First-principles data

formula & symmetry & functional & result & measured \\
\hline
In$_{5}$GaAl$_{2}$P$_{6}$Sb$_{2}$ & Fmm2, no. 42 & r2SCAN meta-GGA & density 4.567 g/cm^3; average distance from each atom to its closest neighbor 2.485 Å; lattice parameter a 8.319 Å; lattice constant b 8.359 Å; lattice parameter c 23.57 Å; mean interatomic distance between gallium and its 4 nearest neighbouring atoms 2.505 Å & - \\
Sc6AlGa3N10 & Amm2 & r2SCAN meta-GGA & density 5.058 g/cm^3; average distance from each atom to its closest neighbor 2.139 Å; lattice parameter a 4.402 Å; lattice constant b 4.402 Å; lattice parameter c 21.89 Å; mean interatomic distance between gallium and its 6 nearest neighbouring atoms 2.196 Å & - \\
In$_{2}$Al$_{5}$AsP$_{6}$ & Cm, no. 8 & GGA-PBEsol & density 3.362 g/cm^3; average distance from each atom to its closest neighbor 2.393 Å; lattice parameter a 17.27 Å; lattice constant b 3.969 Å; lattice parameter c 9.715 Å; lattice parameter β (conventional cell) 112.0 degrees & - \\
ScInAlGaN$_{4}$ & Pm, no. 6 & GGA-PBE & density 4.961 g/cm^3; average distance from each atom to its closest neighbor 1.976 Å; lattice parameter a 5.300 Å; lattice constant b 3.343 Å; lattice parameter c 5.905 Å; lattice parameter β (conventional cell) 90.36 degrees & - \\
NbW3 & Fm-3m & GGA-PBE & density 16.23 g/cm^3; average distance from each atom to its closest neighbor 2.777 Å; lattice parameter a 6.412 Å; mean interatomic distance between niobium and its 8 nearest neighbouring atoms 2.777 Å; mean interatomic distance between tungsten and its 8 nearest neighbouring atoms 2.777 Å & - \\
CsKBi$_{2}$O$_{6}$ & Fm$\bar{3}$m, no. 225 & GGA-PBEsol & density 7.285 g/cm^3; average distance from each atom to its closest neighbor 2.315 Å; lattice parameter a 8.552 Å; mean interatomic distance between cesium and its 12 nearest neighbouring atoms 3.023 Å; mean interatomic distance between potassium and its 12 nearest neighbouring atoms 3.023 Å & - \\
Ba$_{4}$Pt$_{2}$LiAuAs$_{4}$ & Imm2, no. 44 & GGA-PBEsol & density 7.780 g/cm^3; average distance from each atom to its closest neighbor 2.804 Å; lattice parameter a 4.379 Å; lattice constant b 18.54 Å; lattice parameter c 7.587 Å; mean interatomic distance between gold and its 3 nearest neighbouring atoms 2.565 Å & - \\
Sn$_{3}$PbO$_{4}$ & I4mm, no. 107 & PBE+D3(BJ) & density 7.149 g/cm^3; average distance from each atom to its closest neighbor 2.247 Å; lattice parameter a 5.488 Å; lattice parameter c 9.676 Å; mean interatomic distance between lead and its 4 nearest neighbouring atoms 2.375 Å; mean interatomic distance between tin and its 4 nearest neighbouring atoms 2.229 Å & - \\
Nb$_{3}$C$_{2}$ & P4/mbm, no. 127 & r2SCAN meta-GGA & density 8.290 g/cm^3; average distance from each atom to its closest neighbor 2.316 Å; lattice parameter a 6.179 Å; lattice parameter c 3.176 Å; mean nearest-neighbour (NN) separation for carbon 2.308 Å & - \\
FeCo2Ni2Pd3 & Pm & GGA-PBEsol & density 10.36 g/cm^3; average distance from each atom to its closest neighbor 2.514 Å; lattice parameter a 5.259 Å; lattice constant b 2.623 Å; lattice parameter c 7.094 Å; lattice parameter β (conventional cell) 90.14 degrees & - \\
HfSnZrTiS$_{8}$ & P2/m, no. 10 & PBE+D3(BJ) & density 4.561 g/cm^3; average distance from each atom to its closest neighbor 2.506 Å; lattice parameter a 6.249 Å; lattice constant b 3.570 Å; lattice parameter c 11.31 Å; lattice parameter β (conventional cell) 90.49 degrees & - \\
alpha-quartz germanium oxide & - & GGA-PBEsol & density 4.252 g/cm^3; lattice parameter a 4.987 Å; lattice parameter c 5.691 Å & density 4.23 g/cm³ (trigonal, C8 type), a = 4.972, c = 5.648 Å (quartz type) \\
Ca$_{2}$TiRuO$_{6}$ & P4/mmm, no. 123 & DFT-LDA & density 4.898 g/cm^3; average distance from each atom to its closest neighbor 2.048 Å; lattice parameter a 5.415 Å; lattice parameter c 3.758 Å; mean interatomic distance between calcium and its 12 nearest neighbouring atoms 2.691 Å & - \\
LuSc$_{3}$Ga$_{2}$Al$_{2}$O$_{12}$ & R3, no. 146 & GGA-PBE & density 5.405 g/cm^3; average distance from each atom to its closest neighbor 1.960 Å; lattice parameter a 5.201 Å; lattice parameter c 27.35 Å; mean interatomic distance between scandium and its 6 nearest neighbouring atoms 2.137 Å & - \\
Bi$_{2}$Nb$_{2}$Te$_{3}$Se$_{5}$ & Pm, no. 6 & PBE+D3(BJ) & density 6.926 g/cm^3; average distance from each atom to its closest neighbor 2.675 Å; lattice parameter a 7.186 Å; lattice constant b 3.729 Å; lattice parameter c 12.36 Å; lattice parameter β (conventional cell) 91.04 degrees & - \\
Li$_{16}$Nb$_{2}$P$_{8}$O & R$\bar{3}$, no. 148 & GGA-PBEsol & density 2.198 g/cm^3; average distance from each atom to its closest neighbor 2.335 Å; lattice parameter a 7.011 Å; lattice parameter c 29.84 Å; mean interatomic distance between niobium and its 4 nearest neighbouring atoms 2.362 Å & - \\
Mg2CdZn2CuO6 & Cm & GGA-PBE & density 4.825 g/cm^3; average distance from each atom to its closest neighbor 2.003 Å; lattice parameter a 12.20 Å; lattice constant b 3.354 Å; lattice parameter c 7.870 Å; lattice parameter β (conventional cell) 105.2 degrees & - \\
Mg2CdZnS3O & Pm & GGA-PBEsol & density 3.598 g/cm^3; average distance from each atom to its closest neighbor 2.178 Å; lattice parameter a 6.200 Å; lattice constant b 3.838 Å; lattice parameter c 6.567 Å; lattice parameter β (conventional cell) 90.34 degrees & - \\
AlGaSb2 & P-4m2 & GGA-PBE & density 4.687 g/cm^3; average distance from each atom to its closest neighbor 2.695 Å; mean interatomic distance between gallium and its 4 nearest neighbouring atoms 2.694 Å; mean interatomic distance between aluminum and its 4 nearest neighbouring atoms 2.696 Å & - \\
Au$_{3}$MgZn$_{2}$ & P$\bar{3}$m1, no. 164 & GGA-PBEsol & density 12.92 g/cm^3; average distance from each atom to its closest neighbor 2.672 Å; lattice parameter a 4.475 Å; lattice parameter c 5.528 Å; mean interatomic distance between zinc and its 8 nearest neighbouring atoms 2.732 Å; mean interatomic distance between magnesium and its 8 nearest neighbouring atoms 2.819 Å & - \\
Sn$_{5}$Si$_{3}$ & P$\bar{4}$3m, no. 215 & GGA-PBE & density 4.693 g/cm^3; average distance from each atom to its closest neighbor 2.674 Å; lattice parameter a 6.213 Å; mean interatomic distance between silicon and its 4 nearest neighbouring atoms 2.656 Å; mean interatomic distance between tin and its 4 nearest neighbouring atoms 2.713 Å & - \\
Al$_{5}$GaP$_{2}$As$_{4}$ & Cm, no. 8 & GGA-PBEsol & density 3.559 g/cm^3; average distance from each atom to its closest neighbor 2.399 Å; lattice parameter a 6.866 Å; lattice constant b 11.89 Å; lattice parameter c 6.865 Å; lattice parameter β (conventional cell) 109.5 degrees & - \\
Zn$_{2}$SiGeN$_{4}$ & Pc, no. 7 & GGA-PBEsol & density 5.532 g/cm^3; average distance from each atom to its closest neighbor 1.832 Å; lattice parameter a 5.110 Å; lattice constant b 5.342 Å; lattice parameter c 8.121 Å; lattice parameter β (conventional cell) 128.9 degrees & - \\
SeS5 & P1 & PBE+D3(BJ) & density 2.769 g/cm^3; average distance from each atom to its closest neighbor 2.102 Å; lattice parameter a 4.308 Å; lattice constant b 6.175 Å; lattice parameter c 6.188 Å; mean interatomic distance between selenium and its 2 nearest neighbouring atoms 2.253 Å & - \\